DFT-r2SCAN gives interstitial Ni in α-Al2O3 (R-3c) (net spin 0 μB at charge 0 and 1 μB at charge -1) (remark: one charge is never the lowest (negative U); such values missed their lab check) a lattice relaxation energy in charge state 0, starting from the relaxed structure of charge state -1 of 1.61 eV, a dimensionless Huang–Rhys coupling constant S for the defect relaxing in charge state 0 from its charge -1 geometry of 39, a ħω_eff, charge state q = 0, along the 0/-1 configuration coordinate of 34 meV, a ħω_eff, charge state q = -1, along the 0/-1 configuration coordinate of 37 meV and a photoluminescence linewidth at 0 K for recombination of a valence-band hole with the defect in charge state -1 of 0.68 eV.
r2SCAN with semicore states predicts that an O atom (bonded to 2 Ga and 1 Zn at 1.84 to 1.94 Å) in amorphous Ga-Zn-O with Ga:Zn = 1:1 (no defects, quench #7) (remark: such values missed their lab check; a learned potential made the glass) has an electric quadrupole coupling constant C_Q of the O-17 nucleus of 4.09 MHz.
HSE06-D3(BJ)//r2SCAN+rVV10 predicts that the etch step I2(g) → I (held as an anion, near the surface but with no covalent bond to it) + I (on a further Si), with the surface's Si-Si parted, and Si-H formed (the first reaction of I2 near the Si-Si back bond of (*Si)SiI3; once the site has reacted with 2 HI) on H-terminated Si(100)-(2×1) (one H per dimer atom) (in-plane cell area of 1.18 nm²) (remark: r2SCAN+rVV10 missed its lab check on barriers; another bond may react more easily; the saddle covers only part of the step) has an activation energy from the adsorbed state of 1.14 eV, a barrier height relative to the separated reactants of 0.47 eV, an Ea (reverse) of 0.67 eV and a largest energy rise from any state to a later one on the reaction profile (overall barrier) of 1.14 eV.
HSE06 ΔSCF predicts that a Si atom (bonded to 4 O at 1.58 to 1.84 Å; 3.2 Å from the defect's centre; 5.9 Å into the amorphous SiO2 from the other interface) at an O vacancy (charge +2; 4.6 Å into the amorphous SiO2 from the interface) in a stack of SiO2 layer on the 4H-SiC(1-100) surface (remark: atoms' shifts narrowly missed their lab check; one small model of the interface; atoms move off their sites; the frozen core made Si's shifts 12% too large in test molecules; not converged with the cell's size) has a Si 2p binding energy shift with respect to the same atom without the defect of 1.58 eV.
r2SCAN+rVV10//rev-vdW-DF2 predicts that the reaction RuF5* + AlCl3* → AlCl3F* + RuF4* on Al/Ru-terminated RuAl(110) (remark: the same calculation in rev-vdW-DF2 missed its lab check; the path may rise further; only an estimate, as no saddle converged; the slab's lower magnetic state isn't used; further bonds break past the saddle; the top lies below the separated reactants or products) has an E_act vs. separately adsorbed reactants of -0.02 eV.
DFT-r2SCAN gives a Hf-for-Si substitution adjacent to a C-for-Si substitution (HfSi–CSi) in β-Si3N4 (lowest-energy configuration for each charge state) (remark: not checked against measurements) a (-/0) thermodynamic transition level above the valence band edge of 2.83 eV, a dε(0/-1)/dP, referenced to the VBM of 8 meV/GPa and a linear pressure coefficient of E_CBM − ε(0/-1) of 6 meV/GPa.
HSE06 on r2SCAN geometries predicts that an H atom (neighbours In at 1.85 Å (which has 4 O), In at 2.09 Å (5 O); nearest O at 2.69 and 2.76 Å) at interstitial H (charge -1; as H on metal; nearest metals In at 1.8 Å, In at 2.1 Å, Zn at 3.0 Å, In at 3.1 Å and In at 3.4 Å) in amorphous In-Ga-Zn-O (In:Ga:Zn = 4:1:1) (remark: such values missed their lab check, which had only other elements; a learned potential made the glass; usually not the lowest form at this charge) has a quadrupolar coupling C_Q(²H) of 0.051 MHz and a quadrupolar asymmetry parameter ηQ of 0.29.
DFT-HSE06 gives C on O's site with added H near the interface of amorphous Al2O3 on β-Ga2O3(-201) (0.8 Å into the β-Ga2O3 from interface 1) (remark: one site in one model; a metastable level; the passivant doesn't stay bonded at the defect; the defect moves or rebonds away from this site; an unsure charge correction; this method missed its lab check) a (+7/+6) trap energy level above the β-Ga2O3 valence band (ET − EV) of 3.82 eV.
ωB97M-V/SMD//B3LYP-D4 gives the breaking of the Si-C bond by H2O attack on Si(OH)3-CH3 (a molecular model of low-k organosilicate) in aqueous media (direct mechanism in pure water, no adduct, 2 extra explicit H2O) (remark: this method missed its lab check) a largest free energy barrier at 25 °C measured from the reactants or any preceding minimum of 216.3 kJ mol⁻¹ and a decadic logarithm of the Eyring–Polanyi rate per bond in s⁻¹ at 25 °C in neat water of -25.1.
r2SCAN ΔSCF predicts that a Sn-for-In substitution adjacent to a Cd-for-In substitution (SnIn–CdIn) in zinc-blende InP (charge 0, atom: Cd with 4 P at 2.54 to 2.58 Å, part of the defect) (remark: such values missed their lab check, which had only other elements; one k-point can split like atoms by about 0.3 eV) has a Cd 3d core-level binding energy shift relative to substitutional Cd on the In site in charge state -1 of 0.30 eV, an initial-state component of the Cd 3d XPS chemical shift, referenced to cadmium substituting for indium in the -1 charge state of 0.30 eV and a final-state component of the Cd 3d CLS (vs. Cd_In with q = -1) of 0.00 eV.
ωB97M-V/SMD//B3LYP-D4 with no outer waters gives WCl(OH)5²⁻ (aq) (triplet state, octahedral geometry) a W IAO atomic charge of 1.63 e, a Knizia IAO charge on the ligated Cl atom of -0.67 e, an average intrinsic atomic orbital (IAO) charge per OH ligand of -0.59 e, a highest IAO charge on any H atom of 0.373 e and an atomic spin population of tungsten of 1.85.
DFT-HSE06 gives interstitial Au in rhombohedral LaAlO3 (R-3c) (remark: a lower state may be missing; the guest may have taken a host atom's site; not converged with the cell's size; spin-orbit coupling matters here, and is left out; less sure for a partly filled d or f shell; r2SCAN misplaces the host's 4f levels; the host's gap may be too narrow; this method missed its lab check) a (-/+) thermodynamic transition level above the valence band edge of 3.92 eV and a (-/+) thermodynamic transition level below the conduction band edge of 1.56 eV.
TASK on r2SCAN geometries gives rutile GeO2 (P42/mnm) doped with Mo on 4.17% of the Ge sites (1.5×10²¹ cm⁻³) (neutral dopants arranged periodically, fixed undoped r2SCAN cell, without spin-orbit interaction) (remark: not checked against measurements) a Mo character of the CBM of 0.6 % and a conduction-band-edge spin splitting ΔEc (minority − majority) of 0.024 eV.
ωB97M-V/C-PCM//B3LYP-D4 gives silicon cluster Si(SiH3)(OH)2-H: Si-H cleavage by aqueous HF2⁻ with NH4⁺ (1 M pre-complexed etchant, +3 explicit H2O, associative route) (remark: this method missed its lab check) a reactant-complex free energy at 25 °C, referenced to the free reactants of 14.9 kJ mol⁻¹, a G_rel of the 1st TS (forming Si–F bond, 25 °C, zero at separated reactants) of 51.6 kJ mol⁻¹, a Gibbs free energy of the intermediate (adduct) relative to the separated reactants at 25 °C of 29.9 kJ mol⁻¹, a G(TS2) − G(separated reactants) for Si–H cleavage with 2 H transfers at 25 °C of 66.9 kJ mol⁻¹ and a ΔG(separated reactants → product complex) at 25 °C of -85.1 kJ mol⁻¹.
optB88-vdW//rev-vdW-DF2 gives the reaction SiH2I2* → SiH2I* + I* on Ni/Si-terminated NiSi(111) precovered with 1.9 (EtCp) per nm² (1.54 nm² cell) (remark: not checked against measurements) a ΔrE for separately adsorbed species of -1.53 eV.
r2SCAN+rVV10 gives the reaction Ga* + 3 F* + 3 H2O(g) → Ga vacancy + Ga(OH)3(g) + 3 HF(g) at a top Ga atom (originally bonded to 5 F) on GaF3(01-12) at its fivefold site (2.01 nm² cell) (remark: this method missed its lab check on which materials etch) an overall reaction energy, normalized per atom removed of 5.44 eV.
rev-vdW-DF2 gives the transition state for inward diffusion of O at TiSi(210) with mixed Si/Ti termination (axes b < c < a, the most weakly bound atom of an adsorbed layer of 10.3 O atoms/nm² (10 per cell), with the others left on the surface, between its most stable site on the surface and that up to 2.15 Å deep) a maximum host displacement Δr_max due to all O atoms in the cell of 1.59 Å and an energy needed to deform the host lattice to accommodate all O atoms in the cell of 5.80 eV.
PBE0-D3(BJ)//ωB97X-D3(BJ) predicts that gaseous MoF5(SMe) (name: pentafluoro(methanethiolato)molybdenum) (remark: not checked against measurements; the ion is at best metastable) has an adiabatic ionization energy of 9.52 eV.
HSE06 on r2SCAN geometries gives an H atom (neighbours In at 1.92 Å (which has 5 O), In at 2.11 Å (5 O); nearest O at 2.65 and 2.67 Å) at an O vacancy holding one H (charge 0; as H on metal; the missing O was bonded to 4 In; nearest metals In at 2.4 Å, In at 2.5 Å, In at 2.5 Å, In at 2.5 Å and In at 2.6 Å) in glassy In2O3 (remark: not checked against measurements; a learned potential made the glass; it may ionize in a larger cell; this form is never the stable one in HSE06) an isotropic ¹H HFCC of 73 MHz, a smallest-magnitude principal value of the ¹H hyperfine tensor of 70.1 MHz, a ¹H HFCC (intermediate-magnitude principal component) of 70.8 MHz and a ¹H hyperfine coupling tensor principal component (largest in magnitude) of 78.1 MHz.
rev-vdW-DF2 predicts that the reaction Ru(acac)2(CO)2(g) + 1/2 Si2H6(g) → Ru(s) + SiH3OC(CH3)(CHC(CH3)(O))(g) + 7/2 CHCOH(g) + 1/4 O2(g) (acac: acetylacetonate) (remark: this method missed its lab check, putting depositions too far uphill) has a ΔE_elec of reaction of 11.14 eV, a reaction Gibbs energy at 200 °C with all gaseous species at partial pressures of 1 bar of 8.02 eV, a reaction Gibbs energy at 300 °C with all gaseous species at partial pressures of 1 bar of 7.44 eV and a reaction Gibbs energy at 400 °C with all gaseous species at partial pressures of 1 bar of 6.85 eV.
RPBE on rescaled r2SCAN geometries predicts that a free-standing (100) nanofilm (thickness 0.67 nm) of Nb1 P1 (I41md, no. 109) (4 layers of atoms, upper face decorated with ordered chlorine adatoms at an areal density of 2.6 nm⁻²) has a DOS(EF) normalised by the number of atoms in the conductor of 0.551 states/(eV atom).
r2SCAN+rVV10//rev-vdW-DF2 gives the reaction Al(N(CH3)2)3* → Al(N(CH3)2)2* + N(CH3)2* on Al/Sc-terminated Al3Sc(111) precovered with 15.3 Al per nm² (A = 2.03 nm²) (remark: the same calculation in rev-vdW-DF2 missed its lab check on clean surfaces' barriers; the surface itself rearranges; the layer rearranges into a higher form than its reference, and a lower one may exist) an Ea from the adsorbed reactant of 0.81 eV, an apparent activation energy relative to the gas-phase reactant of -1.73 eV and a TS energy shift, covered minus clean surface, gas-referenced of -0.11 eV.
HSE06 on r2SCAN geometries predicts that a Zn atom (bonded to 4 O; 3.46 Å from the defect) at interstitial H (charge -1; as H on metal; nearest metals Zn at 1.5 Å, Zn at 1.8 Å, Zn at 2.1 Å, Zn at 2.7 Å and Zn at 3.1 Å) in amorphous In-Zn-O with In:Zn = 1:3 (remark: such values missed their lab check; a learned potential made the glass; usually not the lowest form at this charge) has a ⁶⁷Zn quadrupole coupling constant (C_Q) of -18.5 MHz.
r2SCAN+rVV10 predicts that an isolated Co adatom on Mo(110) with 25% Sb in the top layer (remark: the adatom is metastable, as it's lower once it enters or rearranges the surface; functionals disagree on its spin; the added element's arrangement is assumed) has a shortest adatom–Mo bond length at the global-minimum site of 2.46 Å, an adsorption height at the most stable site, measured from the clean surface's topmost atom of 1.23 Å, a net Bader charge at the lowest-energy adsorption site of -0.15 e and an absolute Hirshfeld spin moment of the adatom at its most stable site of 1.99 μB.